We ran r²SCAN on r²SCAN+rVV10 geometries on an isolated slab with 5 metal-atom layers built from bulk P21/c HfO<sub>2</sub> in the (-111) orientation (44 Å² surface cell, 2 H<sub>2</sub>O added to each of the top and bottom faces) (remark: the same calculation in r2SCAN+rVV10 missed its lab check) and found that its surface energy (mean of both faces, relative to the crystal and free H2O at 0 K) is 0.2 J/m2 and its energy change from the bare film (per H2O taken up, negative if favorable) is -1.416 eV.
When a slab model of the tetragonal Hf<sub>0.5</sub>Zr<sub>0.5</sub>O<sub>2</sub> (101) surface (P42/nmc, free-standing, 5 cation layers) (Miller indices referred to a 3.6 × 3.6 × 5.2 Å cell, alternating Hf and Zr planes, 5 H<sub>2</sub>O adsorbed per 45 Å² cell on each surface) is calculated with PBEsol on r²SCAN+rVV10 geometries (remark: the same calculation in r2SCAN+rVV10 missed its lab check), the surface energy (mean of both faces, relative to the crystal and free H2O at 0 K) is -0.6 J/m2 and the energy change from the bare film (per H2O taken up, negative if favorable) is -1.030 eV.